According to DFT (r2SCAN), a complex of O-site F and Al-site Hf (F_O–Hf_Al) in alpha-Al2O3 (R-3c) (charge 0) (remark: such values missed their lab check, which had only other elements) has an Al 2p EB(defective) − EB(pristine) in the initial-state picture for an atom 2.2 Å from the defect centre of 0.30 eV, an initial-state Al 2p core-level binding-energy shift relative to the perfect crystal (single atom 2.5 Å from the defect center, lower value of the 2 inequivalent sites at that distance) of -1.56 eV, an Al 2p BE shift vs. defect-free bulk in the initial-state approximation (single atom 2.5 Å from the defect centre, higher-valued of 2 environments at this distance) of 0.54 eV, an Al 2p EB(defective) − EB(pristine) in the initial-state picture for an atom 3.0 Å from the defect centre of -0.22 eV and an Al 2p EB(defective) − EB(pristine) in the initial-state picture for an atom 3.8 Å from the defect centre of -0.42 eV.